DFT results

1. Ru(CH2CHCHCH2)(PhEt)/purge/HI/purge/H₂/purge sequence for thermal ALD of Ru on Ru(0001), doses: 10 Pa for 2 s then 100 Pa for 10 s then 100 Pa for 10 s, with 5 s purges, PhEt: ethylbenzene: a mean-field microkinetic model on rev-vdW-DF2 (worse than guessing on published processes) (remark: this model missed its lab check; the precursor already loosens a ligand as it lands; the model has no sink for the precursor's carbon, so any that stays limits growth; no growth of Ru, with solid C favoured; that may be false, as this functional puts deposition too far uphill; not yet steady) net Ru atom uptake per ALD cycle at 100 °C 0.0075 atoms/nm²
2. thermal ALD of RuSi on Ru/Si-terminated CsCl-type RuSi(110) from Ru(EtCp)2, then SiH4, doses: 10 Pa for 2 s then 100 Pa for 10 s, with 5 s purges: a mean-field microkinetic model on rev-vdW-DF2 (worse than guessing on published processes) (remark: this model missed its lab check; growth from the precursor alone may be false; the model has no sink for the precursor's carbon, so any that stays limits growth; no growth of RuSi, with solid SiC favoured; that may be false, as this functional puts deposition too far uphill) net Ru atom uptake per ALD cycle at 400 °C 0.00 atoms/nm², net Si atom uptake per ALD cycle at 400 °C 0.00 atoms/nm²